First-principles data

post-reactive complex for Pt(CH2CHCH2)2 + SiCl(CH3)3 → Pt(CH2CHCH2)Cl + Si(CH2CHCH2)(CH3)3 (ligand exchange, gas phase), S = 0 | PW6B95-D3(BJ)//ωB97X-D3(BJ) (remark: not checked against measurements) | enthalpy at 298 K relative to the separated reactants: -9.1 kJ/mol
reactant complex (RC) of the protolysis NbCl2F3(g) + HCl(g) → NbCl3F2(g) + HF(g), S = 0 | r²SCAN-D4//ωB97X-D3(BJ) (remark: not checked against measurements) | enthalpy at 298 K relative to the separated reactants: -18.8 kJ/mol
the product complex of the gas-phase protolysis TaH3I2 + H2 → TaH4I + HI, singlet | ωB97M-V//ωB97X-D3(BJ) (remark: not checked against measurements) | enthalpy at 298 K relative to the separated reactants: 130.7 kJ/mol
the product complex of the gas-phase protolysis Hf(N(CH3)2)3Cp + N2H4 → Hf(N(CH3)2)2(NH2NH)Cp + HN(CH3)2, singlet | PBE0-D3(BJ)//ωB97X-D3(BJ) (remark: not checked against measurements) | enthalpy at 298 K relative to the separated reactants: -51.6 kJ/mol
reactant complex (RC) of the protolysis W(OH)F5(g) + H2O(g) → W(OH)2F4(g) + HF(g), S = 0 | ωB97M-V//ωB97X-D3(BJ) (remark: not checked against measurements) | enthalpy at 298 K relative to the separated reactants: -44.3 kJ/mol
reactant complex of the gas-phase oxidative addition Ir(hfac)(CO) + H2O → IrH(hfac)(OH)(CO), singlet; hfac: hexafluoroacetylacetonate | PBE0-D3(BJ)//ωB97X-D3(BJ) (remark: not checked against measurements) | enthalpy at 298 K relative to the separated reactants: -138.2 kJ/mol
precursor complex of the gas-phase proton-transfer ligand exchange Pt(acac)2 + CH3CH(CH3)OH → Pt(CH3CH(CH3)O)(acac) + Hacac, singlet; Hacac: acetylacetone (enol), acac: acetylacetonate | PBE0-D3(BJ)//ωB97X-D3(BJ) (remark: not checked against measurements) | enthalpy at 298 K relative to the separated reactants: -32.3 kJ/mol
product complex of the gas-phase ligand exchange Ti(CH3)2Cp2 + Zn(C2H5)2 → Ti(C2H5)(CH3)Cp2 + Zn(C2H5)(CH3), S = 0 | PW6B95-D3(BJ)//ωB97X-D3(BJ) (remark: not checked against measurements) | enthalpy at 298 K relative to the separated reactants: -37.6 kJ/mol
intermediate of the gas-phase ligand exchange MoO2F2 + Al(N(CH3)2)3 → MoO2(N(CH3)2)F + Al(N(CH3)2)2F, on the singlet surface, new bonds made with the old ones still present | PBE0-D3(BJ)//ωB97X-D3(BJ) (remark: not checked against measurements) | enthalpy at 298 K relative to the separated reactants: -176.5 kJ/mol
gas-phase reactant complex of Sb(N(CH3)2)3 + CH3OH -> Sb(N(CH3)2)2(CH3O) + HN(CH3)2 (protolysis), S = 0 | PW6B95-D3(BJ)//ωB97X-D3(BJ) (remark: not checked against measurements) | enthalpy at 298 K relative to the separated reactants: -22.1 kJ/mol
reactant complex of the gas-phase ligand exchange NbH3Cp2 + AlCl3 → NbH3CpCl + AlCpCl2, S = 0 | r²SCAN-D4//ωB97X-D3(BJ) (remark: not checked against measurements) | enthalpy at 298 K relative to the separated reactants: -125.6 kJ/mol
the product complex of the gas-phase ligand exchange Sb(N(CH3)2)3 + SiH2Cl2 → Sb(N(CH3)2)2Cl + SiH2ClN(CH3)2, singlet | ωB97M-V//ωB97X-D3(BJ) (remark: not checked against measurements) | enthalpy at 298 K relative to the separated reactants: -89.0 kJ/mol
pre-reaction complex of the gas-phase oxidative addition Ru(PF3)4 + CH4 → RuH(CH3)(PF3)4, S = 0 | PW6B95-D3(BJ)//ωB97X-D3(BJ) (remark: not checked against measurements) | enthalpy at 298 K relative to the separated reactants: -24.1 kJ/mol
the reactant complex of the gas-phase abstraction Rh(EtCp)(cod) + CH3 → Rh(cyclo[C(CHCH3)CHCHCHCH])(cod) + CH4, doublet; cod: 1,5-cyclooctadiene | PBE0-D3(BJ)//ωB97X-D3(BJ) (remark: not checked against measurements) | enthalpy at 298 K relative to the separated reactants: -3.8 kJ/mol
pre-reaction complex of the gas-phase oxidative addition RhCl(PF3) + H2S → RhH(SH)Cl(PF3), triplet spin state | PW6B95-D3(BJ)//ωB97X-D3(BJ) (remark: not checked against measurements) | enthalpy at 298 K relative to the separated reactants: -67.1 kJ/mol
exit-channel complex of the gas-phase InF3 + SiHCl3 → In(SiCl3)F2 + HF silylation, S = 0 | PBE0-D3(BJ)//ωB97X-D3(BJ) (remark: not checked against measurements) | enthalpy at 298 K relative to the separated reactants: -72.7 kJ/mol
reactant complex (RC) of the protolysis NbF5(g) + CH3SH(g) → Nb(CH3S)F4(g) + HF(g), S = 0 | r²SCAN-D4//ωB97X-D3(BJ) (remark: not checked against measurements) | enthalpy at 298 K relative to the separated reactants: -69.5 kJ/mol
post-reactive complex for Ti(CH3)I3 + Al(CH3)3 → Ti(CH3)2I2 + Al(CH3)2I (ligand exchange, gas phase), S = 0 | r²SCAN-D4//ωB97X-D3(BJ) (remark: not checked against measurements) | enthalpy at 298 K relative to the separated reactants: -30.8 kJ/mol
the product complex of the gas-phase silylation Ru(CH2CHCH2)2(cod) + Si2H6 → Ru(CH2CHCH2)(SiH3)(cod) + SiH3CH2CHCH2, singlet; cod: 1,5-cyclooctadiene | r²SCAN-D4//ωB97X-D3(BJ) (remark: not checked against measurements) | enthalpy at 298 K relative to the separated reactants: -21.0 kJ/mol
post-reactive complex for RhCl(PF3)2 + Al(C2H5)3 → Rh(C2H5)(PF3)2 + Al(C2H5)2Cl (ligand exchange, gas phase), S = 0 | r²SCAN-D4//ωB97X-D3(BJ) (remark: not checked against measurements) | enthalpy at 298 K relative to the separated reactants: -204.2 kJ/mol
the product complex of the gas-phase protolysis NbF5 + HBr → NbBrF4 + HF, singlet | PBE0-D3(BJ)//ωB97X-D3(BJ) (remark: not checked against measurements) | enthalpy at 298 K relative to the separated reactants: 1.0 kJ/mol
post-reactive complex for BH(CH3)2 + AlH3 → BH2CH3 + AlH2(CH3) (ligand exchange, gas phase), S = 0 | PBE0-D3(BJ)//ωB97X-D3(BJ) (remark: not checked against measurements) | enthalpy at 298 K relative to the separated reactants: -144.3 kJ/mol
the reactant complex of the gas-phase protolysis TaF5 + PH3 → Ta(PH2)F4 + HF, singlet | ωB97M-V//ωB97X-D3(BJ) (remark: not checked against measurements) | enthalpy at 298 K relative to the separated reactants: -56.2 kJ/mol
reactant complex (RC) for the ligand-exchange reaction RuHF4 + AlH3 → RuH2F3 + AlH2F in the gas phase, quartet spin state | PW6B95-D3(BJ)//ωB97X-D3(BJ) (ωB97X-V for some structures) (remark: not checked against measurements) | enthalpy at 298 K relative to the separated reactants: -175.6 kJ/mol